With SevenNet-l3i5+D3(BJ) (machine-learned potential), we obtain for a bromine atom occupying a selenium lattice site (Br_Se) in pyrite-type zinc diselenide (substituted fraction x = 1/16) a substitution energy of -0.17 eV.

With AM05, we obtain for zinc-blende InP in F-43m a longitudinal speed of sound in a polycrystal of 4.802 km/s, a transverse speed of sound in a polycrystal of 2.645 km/s and an elastic Debye temperature of 296.4 K. Experimentally, InP (F-43m) has a longitudinal speed of sound of 5.16 km/s, a transverse speed of sound of 3.1 km/s and a Debye temperature of 322 K (referred to 0 K).

With DFT-PBEsol, we obtain for a (001) slab of PtS2 (platinum(IV) sulfide) in Pnnm, #58 (3.7 Å thick film) a surface energy of 0.11 J/m2.

With DFT-PBEsol, we obtain for the (110) surface of β-Y2Si2O7 in C2/m (10.8 Å film) an ionization energy of 6.34 eV.

With DFT-PBE, we obtain for the (100) surface of Ti2CSi in P21/m (9.3 Å film) a mean distance to the nearest neighbour of 2.208 Å, a distance between the film's outermost nuclei of 7.563 Å and a shortest distance between two atoms of 2.067 Å.

With DFT-PBEsol, we obtain for a (11-20) slab of TaHgS2 in R-3m, #166 (8.3 Å thick film) a mean distance to the nearest neighbour of 2.487 Å, a distance between the film's outermost nuclei of 7.229 Å and a shortest distance between two atoms of 2.289 Å.

Calculations on MgRuO3 in R3c, #161 with MACE-MPA-0 (machine-learned potential) yield a shear modulus (Hill average) of 69.36 GPa, a Young's modulus (Hill average) of 183.7 GPa, an elastic constant C11 of 275.1 GPa, an elastic constant C12 of 136.5 GPa, an elastic constant C13 of 133.6 GPa and an elastic constant C33 of 221.0 GPa.

Calculations on CoFe in R-3m with DFT-PBE yield a density of states within about 0.2 eV of the Fermi level of 1.090 states/eV per atom, a mean Fermi velocity of 2.895 10⁵ m/s, a spin polarisation near the Fermi level of -64.20 % and a largest spin moment on one atom of 2.488 μB. Experimentally, CoFe (ordered CsCl type, Pm-3m) has an ordered moment of 3.05 μB (for Fe, approximate).

With DFT-PBE, we obtain for a scandium atom occupying a hafnium lattice site (Sc_Hf) in ordered Hf0.25Ti0.75Si in Pm, #6 (substituted fraction x = 1/4) a density of states within about 0.4 eV of the Fermi level of 0.419 states/eV per atom.

Calculations on a (101) slab of CuO (copper(II) oxide) in P4_2/mmc, #131 (5.1 Å thick film) with RPBE (remark: doubtful: it includes the strain energy of another functional's geometry) yield a surface energy of 0.66 J/m2.

Calculations on a (311) slab of diamond-cubic germanium in Fd-3m, #227 (H-capped slab of thickness 3.5 Å) with DFT-PBEsol yield an ionization energy of 5.42 eV.

Calculations on YGaAl2O6 in R3, #146 with DFT-PBE yield a volume of 10.3 Å³/atom.